ordered Mg₀.₅Hg₀.₂₅Cd₀.₂₅S (I-42m, #121), Fe at the Mg position
functional: r2SCAN with HSE06 band edges
remark: further charges may be stable
zero-phonon line for hole capture in charge state 0: 1.44 eV
relaxation energy E_rel (hole capture, initial charge 0): 0.32 eV
mean phonon energy Eph for capture of a hole by the 0 charge state: 33 meV
lower limit of the Huang-Rhys parameter for hole capture at q = 0: 9.8
crossing-point barrier for nonradiative multiphonon hole capture by the center in charge state 0: 0.96 eV
emission peak energy for radiative hole capture in charge state 0: 1.11 eV